Computed values

We ran transition-state theory on rev-vdW-DF2//r2SCAN+rVV10 on the reaction O-H* + Hf(NO3)4 → O-Hf(NO3)3* + HNO3 on hydroxylated monoclinic ZrO₂(1̄11) with 4.5 bridging OH nm⁻² (1.33 nm² surface unit cell, gas-phase pressure of 10 Pa) (remark: not checked against measurements) and found that its Ea for desorption of the gaseous product (Arrhenius, 250 °C) is 0.76 eV and its log10 of the desorption rate constant of the gaseous product in s⁻¹ at 250 °C is 11.1.